t-phase HfO₂ (P42/nmc) with 6.25% La (cation-site basis) and 1.56% compensating O vacancies (O-site basis) (epitaxial constraint: polar phase (111), biaxial strain +1%, orientation of lowest energy for this phase, 1 SQS, Hf₃₀La₂O₆₃) was studied in GGA-PBEsol (remark: not checked against measurements; the tetragonal cell is distorted, and is tetragonal only on average), where its computed bandgap energy (counting any defect levels) equals 4.28 eV.
polar orthorhombic (Pca21) ZrO2 with Ba on 3.12% of the cation sites and compensating vacancies on 1.56% of the O sites ((001) film at -2% biaxial strain, one quasi-random Zr31BaO63 cell, uniform polarization reversal with the polar and spacer layers swapping roles) was studied in HSE06 on r2SCAN+rVV10 geometries, where its computed bandgap energy (at the transition state) equals 5.32 eV.
Within DFT-LDA, m-phase Hf₀.₅Zr₀.₅O₂ (P21/c) with a silicon content of 6.25% of all cations (epitaxial constraint: polar phase (001), biaxial strain -3%, orientation of lowest energy for this phase, 1 SQS, Hf₁₅Zr₁₅Si₂O₆₄) (remark: not checked against measurements; the monoclinic phase is strongly distorted) is found to have a computed bandgap energy (counting any defect levels) of 4.04 eV.
a 180° ferroelectric domain wall lying in the (213̄0) plane of wurtzite CuBr (IDB*, kink density 1 per 2.5 cells, wall displacement via kink migration) was studied in r2SCAN+rVV10 (remark: not checked against measurements; small changes of the gap are unreliable), where its computed bandgap energy (of a single domain, on the supercell's k-mesh) equals 0.92 eV, its computed bandgap energy (with the walls, on the supercell's k-mesh) equals 0.87 eV, its upward shift of the valence band top from its single-domain position equals 0.00 eV and its conduction band minimum relative to that of a single domain equals -0.05 eV.
CaZrO₃ crystallized in a perovskite lattice (biaxially strained (110) film, ε = -2%, Pnma structure) was studied in DD-PBE0 on r2SCAN+rVV10 geometries (remark: not checked against measurements), where its computed bandgap energy equals 6.06 eV.
Within HSE06 on r2SCAN+rVV10 geometries, m-phase ZrO₂ (P21/c) with a silicon content of 6.25% of all cations (epitaxial constraint: polar phase (001), biaxial strain -3%, orientation of lowest energy for this phase, 1 SQS, Zr₃₀Si₂O₆₄) (remark: not checked against measurements) is found to have a computed bandgap energy (counting any defect levels) of 5.26 eV.
Within HSE06 on r2SCAN+rVV10 geometries, AlN in the flat-layer P6_3/mmc-type hexagonal structure (planarity imposed), 16.7% of cation sites occupied by Y (Al₄₀Y₈N₄₈ SQS supercell, one configuration, coherent with wurtzite (0001) at -3% biaxial strain) (remark: this method missed its lab check) is found to have a computed bandgap energy (counting any defect levels) of 2.96 eV.
Within HSE06 on r2SCAN+rVV10 geometries, a (111) superlattice of rock-salt SrO and BaO (2 and 1 cation planes in turn, stress-free, space group P-3m1) (remark: not checked against measurements) is found to have a computed bandgap energy of 4.16 eV.
Pb-substituted Pbca Hf₀.₅Zr₀.₅O₂ (antipolar orthorhombic), Pb/(all cations) = 6.25%, compensating O vacancy site fraction = 3.12% (0 GPa, Hf₁₅Zr₁₅Pb₂O₆₂ quasirandom supercell, single configuration) was studied in HSE06 on r2SCAN+rVV10 geometries (remark: not checked against measurements), where its computed bandgap energy (counting any defect levels) equals 4.14 eV.
zinc blende AlN with Sr on 16.7% of the cation sites and Sn on 16.7% of the cation sites (stress-free, one quasi-random Al32Sr8Sn8N48 cell) was studied in HSE06 on r2SCAN+rVV10 geometries (remark: this method missed its lab check), where its computed bandgap energy (counting any defect levels) equals 1.89 eV.
Within r²SCAN, t-phase ZrO₂ (P42/nmc) with 12.5% Fe (cation-site basis) and 3.12% compensating O vacancies (O-site basis) (0 GPa, Zr₂₈Fe₄O₆₂ quasirandom supercell, single configuration) (remark: not checked against measurements; the tetragonal cell is distorted, and is tetragonal only on average) is found to have a computed bandgap energy (counting any defect levels) of 1.81 eV.
Within HSE06 on r2SCAN+rVV10 geometries, antipolar orthorhombic (Pbca) ZrO2 with Sn on 6.25% of the cation sites and uncompensated vacancies on 3.12% of the O sites (stress-free, one quasi-random Zr30Sn2O62 cell) (remark: not checked against measurements) is found to have a computed bandgap energy (counting any defect levels) of 3.47 eV.